DFT results

low-density non-crystalline InGaZnO<sub>4</sub> (mass density 5.24 g/cm³), O atom (bonded to 1 In and 3 Zn; 3.10 Å from the defect) at interstitial H (charge -1; as H on metal; nearest metals Zn at 1.6 Å, Zn at 1.7 Å, In at 3.3 Å, Zn at 3.4 Å and Zn at 3.4 Å) by r2SCAN (remark: such values missed their lab check; a learned potential made the glass; usually not the lowest form at this charge) → ¹⁷O NMR quadrupolar coupling parameter C_Q 2.99 MHz, EFG asymmetry parameter η 0.31